Simulation summary

Task: estimate the HSE06 result for hexagonal ZnTi₃N (P6₃/mmc).
Answer: volume per atom 14 Å³/atom

Task: estimate the vdW-DF3-opt2 result for tetragonal Bi₂Pb₃Ca₂O₂ (P-4m2).
Answer: volume per atom 26 Å³/atom